DFT results

monoclinic HfO2 (space group P21/c), complex formed by a Mg atom occupying a Hf lattice site and a N atom occupying an O lattice site, charge +2, spin 1/2, on the O site with 3 Hf at a mean 2.08 Å, about C1 symmetry, nucleus: Hf with 7 O at 2.03 to 2.44 Å, 3.51 Å from the atom with the most spin | DD-PBE0 on HSE06 geometries (remark: the isotropic part lacks core polarization) | isotropic ¹⁷⁷Hf hyperfine coupling a 5.91 MHz | axial ¹⁷⁷Hf hyperfine coupling b (A∥ = a + 2b) 0.77 MHz